formula & space group & system & theory & remark & result \\
\hline
Sc$_{8}$VCu$_{2}$ & C2/m & - & MACE-MPA-0 (machine-learned potential) & - & lowest ω$_{opt}$(Γ) (< 0 if imaginary) 63.54 cm⁻¹ \\
MnPt4Li3 & Pmmm & - & MACE-MPA-0 (machine-learned potential) & - & lowest ω$_{opt}$(Γ) (< 0 if imaginary) 77.61 cm⁻¹ \\
ReCoIn & I4mm & - & MACE-MPA-0 (machine-learned potential) & - & lowest ω$_{opt}$(Γ) (< 0 if imaginary) 82.05 cm⁻¹ \\
Mg$_{4}$Zn$_{4}$S$_{7}$Se & P3m1 & - & MACE-MPA-0 (machine-learned potential) & - & lowest ω$_{opt}$(Γ) (< 0 if imaginary) 24.99 cm⁻¹ \\
Cr2FeGa & F-43m & - & PET-OMat-S (machine-learned potential) & - & lowest ω$_{opt}$(Γ) (< 0 if imaginary) 125.0 cm⁻¹ \\
Li$_{2}$Sc$_{2}$SiS$_{6}$ & Cc & - & MACE-MPA-0+D3(BJ) (machine-learned potential) & doubtful: it relaxed to a cell whose proportions differ from the given one's by over 8% & lowest ω$_{opt}$(Γ) (< 0 if imaginary) 61.07 cm⁻¹ \\
YGeTaO$_{6}$ & P4$_{2}$nm & - & GGA-PBEsol & - & lowest ω$_{opt}$(Γ) (< 0 if imaginary) 49.41 cm⁻¹; mean clamped-ion dielectric constant 4.797; long-wavelength index of refraction (isotropic average) 2.190; birefringence (n$_{e}$ − n$_{o}$) 0.080 \\
wurtzite MgTe & P63mc & - & r2SCAN meta-GGA & - & lowest ω$_{opt}$(Γ) (< 0 if imaginary) 41.70 cm⁻¹ \\
Al$_{7}$Sb$_{5}$As$_{2}$ & R3m & - & MACE-MPA-0 (machine-learned potential) & - & lowest ω$_{opt}$(Γ) (< 0 if imaginary) 29.54 cm⁻¹ \\
SrLaGa$_{8}$ & C2/m & - & MACE-MPA-0 (machine-learned potential) & - & lowest ω$_{opt}$(Γ) (< 0 if imaginary) 25.79 cm⁻¹ \\
Fe$_{5}$Pt$_{3}$ & C2/m & - & SevenNet-0 (machine-learned potential) & - & lowest ω$_{opt}$(Γ) (< 0 if imaginary) -48.54 cm⁻¹ \\
WCo$_{4}$Pt & F-43m & - & MACE-MPA-0 (machine-learned potential) & - & lowest ω$_{opt}$(Γ) (< 0 if imaginary) 81.99 cm⁻¹ \\
ordered SrS$_{0.25}$Se$_{0.75}$ & Cmmm & - & PET-OMAD-S (machine-learned potential) & - & lowest ω$_{opt}$(Γ) (< 0 if imaginary) 68.09 cm⁻¹ \\
Co4CdIn3 & P4/mmm & - & HSE06 hybrid DFT & - & lowest ω$_{opt}$(Γ) (< 0 if imaginary) 78.03 cm⁻¹ \\
orthorhombic CdNdRh$_2$ & Pmma & - & r2SCAN meta-GGA & - & lowest ω$_{opt}$(Γ) (< 0 if imaginary) 38.88 cm⁻¹ \\
Ti6MoCu & Pmmm & - & GGA-PBEsol & - & lowest ω$_{opt}$(Γ) (< 0 if imaginary) 115.2 cm⁻¹ \\
C$_{3}$H$_{6}$N$_{8}$O$_{6}$ & P-1 & at 1 GPa & r2SCAN+D3(BJ) & - & lowest ω$_{opt}$(Γ) (< 0 if imaginary) 40.70 cm⁻¹ \\
Pb$_{2}$Ca$_{2}$Sb$_{2}$Se & I4/mmm & - & WC & - & lowest ω$_{opt}$(Γ) (< 0 if imaginary) -55.04 cm⁻¹ \\
Cd4HgZnSe6 & P3m1 & - & GGA-PBEsol & - & lowest ω$_{opt}$(Γ) (< 0 if imaginary) 18.26 cm⁻¹ \\
BaGaO$_{3}$ & Pm-3m & - & GGA-PBEsol & - & lowest ω$_{opt}$(Γ) (< 0 if imaginary) 155.4 cm⁻¹ \\
SnMn2SeS2 & C2/m & - & PET-OMat-S (machine-learned potential) & not the ground state & lowest ω$_{opt}$(Γ) (< 0 if imaginary) 68.19 cm⁻¹ \\
Ti3Pt2NiSi3 & Imm2 & - & PET-OMat-S (machine-learned potential) & - & lowest ω$_{opt}$(Γ) (< 0 if imaginary) 104.0 cm⁻¹ \\
Mg$_{2}$CuF$_{8}$ & C2/m & - & SevenNet-0 (machine-learned potential) & - & lowest ω$_{opt}$(Γ) (< 0 if imaginary) 48.11 cm⁻¹ \\
Li8Ga & I4/mmm & - & PET-OMat-S (machine-learned potential) & doubtful: it relaxed to a cell whose proportions differ from the given one's by over 8% & lowest ω$_{opt}$(Γ) (< 0 if imaginary) 120.5 cm⁻¹ \\